Simulation summary

Within rev-vdW-DF2, a single Rh atom adsorbed on Rh(111) with 7.9 preadsorbed O atoms per nm² (A = 1.01 nm²) (remark: the layer rearranges into a higher form than its reference, and a lower one may exist; the search may have missed a lower arrangement of the layer) is found to have a shortest bond from adsorbate Rh to surface Rh of 2.41 Å.

Interstitial C in 2H-aluminum nitride (spin magnetic moments of 1 and 0 μB in charge states -1 and -2, respectively, metastable in charge state -1) was studied in r2SCAN, where its mass-weighted displacement ΔQ between the charge states (-1/-2) equals 1.24 amu^½ Å and its largest displacement of an atom between the charge states (-1/-2) equals 0.11 Å.